Simulation summary

Calculations on BaLi2SiS3Se in P1, triclinic with MACE-MPA-0 (machine-learned potential) yield a GH of 20.94 GPa, a Hill Young's modulus EH of 53.87 GPa, a Poisson's ratio (Voigt–Reuss–Hill average) of 0.286, a vL (polycrystal) of 4.684 km s⁻¹, a polycrystalline transverse sound velocity of 2.562 km s⁻¹ and a θD from elastic constants of 298.8 K.
Calculations on Cd6S2SeTe3 in P3m1, trigonal (+2% uniaxial strain along [0001]) with DFT (PBEsol) yield a mean atomic volume of 30.1 Å³ per atom.
Calculations on zirconia in Pbca, orthorhombic with DFT-LDA (remark: doubtful: it includes the strain energy of another functional's geometry) yield a total energy with respect to the P3121 structure of -412.3 meV/atom.
With rev-vdW-DF2, we obtain for ordered TiS1.5Se0.5 in P3m1, trigonal a computed band gap Eg of 0.00 eV.
With DFT (PBEsol), we obtain for Pb3Cd2S5 in I4/mmm an E_form of -0.53 eV/atom.
With SevenNet-l3i5+D3(BJ) (machine-learned potential), we obtain for Mg2SnTe4 in I-42m, tetragonal (remark: doubtful: it relaxed to a cell whose proportions differ from the given one's by over 8%) a GH of 9.30 GPa, a Hill Young's modulus EH of 23.59 GPa, a C11 of 17.31 GPa, a C12 of 11.86 GPa, a C13 of 21.68 GPa and a C33 of 50.14 GPa.
Calculations on C6H15Cl3CuN2O in Pna2_1, orthorhombic (at 0.5 GPa) with r²SCAN+D3(BJ) yield a lowest ω_opt(Γ) (< 0 if imaginary) of 37.85 1/cm.
Calculations on ordered PbS0.25Se0.75 in R-3m, rhombohedral with MS-PBEl yield an E_form of -0.48 eV/atom.